## ferroelectric t-PbZr0.5Ti0.5O3(001) (P4mm) between (001)-oriented silver plates with no voltage across them, 16 cation planes thick, ending in (Zr,Ti)O2 below and PbO above, ordered alloy, fcc Ag strained to fit the film, single domain, polarized away from the top interface, at the interface that the polarization points toward
r²SCAN+rVV10 results
remark: not checked against measurements; an interface reacted
area-normalised count of contacts from film titanium to electrode silver: 12.6 per nm²
shortest distance from a film titanium atom to an electrode silver atom: 3.13 Å
mean interfacial bond length between film Ti and electrode Ag: 3.13 Å
area-normalised count of contacts from film zirconium to electrode silver: 12.6 per nm²
shortest distance from a film zirconium atom to an electrode silver atom: 3.13 Å
mean interfacial bond length between film Zr and electrode Ag: 3.13 Å